First-principles data

We ran hybrid DFT (HSE06) on an N dangling bond (backed by two Si) with added H near the interface of Si3N4 on the polar faces of Al0.25Ga0.75N (3.4 Å into the amorphous Si3N4 from interface 2, the N face, (000-1), of Al0.25Ga0.75N against Si3N4) (remark: one site in one model; shallow levels aren't counted; a lower structure may be missing; a form with H as a separate proton is probably lower) and found that its stable charge across the gap of Al0.25Ga0.75N is 0.00 e.